{"compound": "Ag4Cu5 intermetallic", "space_group": "P3m1, no. 156", "system": "substitutional Mg on the Ag site (site 2 of 4), Mg doping level: 3.57%", "method": "PBEsol", "mean density of states in a window of roughly ±0.4 eV centred on EF [states/eV per atom]": 0.298}
{"compound": "WSTe", "system": "substitutional As on the Te site in a sheet, 1 out of 12", "method": "r2SCAN", "energy of substitution [eV]": 0.78}
{"compound": "L12 CrPt3", "space_group": "Pm-3m, no. 221", "system": "substitutional Ir on the Pt site, 1 out of 24", "method": "PBEsol", "energy of substitution [eV]": 0.18}
{"compound": "Cd3S2Te", "space_group": "C2/c, no. 15", "method": "LAK", "calculated VBM–CBM gap [eV]": 0.00}
{"compound": "Ca4PdAg intermetallic", "space_group": "P4/mcc, no. 124", "system": "substitutional Pt on the Pd site, 1 out of 4", "method": "r2SCAN", "a-axis lattice constant [Å]": 7.264, "length of lattice vector c [Å]": 6.661, "mean distance between the dopant and its 10 nearest neighbours [Å]": 3.107, "volume change per atom [%]": -0.389}
{"compound": "Rh14CuAl intermetallic", "space_group": "P4/mmm, no. 123", "method": "r²SCAN+SOC", "mean density of states in a window of roughly ±0.4 eV centred on EF [states/eV per atom]": 1.238}
{"compound": "strontium vanadium oxide SrV3O7", "space_group": "Pmmn, no. 59", "method": "LAK", "calculated maximum bandgap in the neighbourhood of the Fermi energy [eV]": 1.632, "calculated E_LUMO − E_HOMO [eV]": 1.632}
{"compound": "tungsten cobalt germanide WCoGe", "space_group": "Pnma, no. 62", "method": "r2SCAN", "mean density of states in a window of roughly ±0.4 eV centred on EF [states/eV per atom]": 0.644}